[r²SCAN] monoclinic AmMoN3 (C2/c): ρλ along the worst axis = 135 ×10⁻¹⁶ Ω m², spin polarization of the current = 100 %
[r2SCAN+rVV10] monoclinic La4SnSbTe2 (P2/m): ρλ along the worst axis = 34.8 ×10⁻¹⁶ Ω m²